First-principles data

Task: estimate the r2SCAN result for Ti at a Σ = 13 (431)[1̄11] symmetric tilt GB in body-centred cubic Mo (site of lowest segregation energy, one solute atom per 1.01 nm²).
Answer: shortest Ti-Mo distance from the solute 2.72 Å, Bader charge on the Ti solute atom 1.24 e, local magnetic moment of the Ti solute from Hirshfeld analysis 0.00 μ_B and Ti solute Voronoi volume 18.1 Å³